GaSn3Y2 [Amm2] by r2SCAN meta-GGA → resistivity at 300 K 26.6 μΩ cm
Cu2Ge2Lu [I4/mmm] by DFT (PBEsol) → resistivity at 300 K 13.2 μΩ cm
OsRuSi2 [Fm-3m] by r2SCAN meta-GGA → resistivity at 300 K 4.2 μΩ cm
CS2Sc3 [P-3m1] by DFT (PBEsol) → resistivity at 300 K 20.3 μΩ cm
CaPd2Zn3 [P6/mmm] by DFT (PBEsol) → resistivity at 300 K 9.8 μΩ cm
AsBiLu2 [P63/mmc] by r2SCAN meta-GGA → resistivity at 300 K 30.2 μΩ cm
MoCoP2 [P63/mmc] by r2SCAN meta-GGA → resistivity at 300 K 27.2 μΩ cm
platinum ditelluride (PtTe2) [P-3m1] by DFT (PBEsol) → resistivity at 300 K 18.4 μΩ cm
Pt5SiSn [P4/mmm] by r2SCAN meta-GGA → resistivity at 300 K 17.9 μΩ cm
CaNi2P2 [I4/mmm] by r2SCAN meta-GGA → resistivity at 300 K 14.1 μΩ cm
Pd2Si2Y [I4/mmm] by r2SCAN meta-GGA → resistivity at 300 K 14.3 μΩ cm
Cd2Yb [P6/mmm] by r2SCAN meta-GGA → resistivity at 300 K 22.3 μΩ cm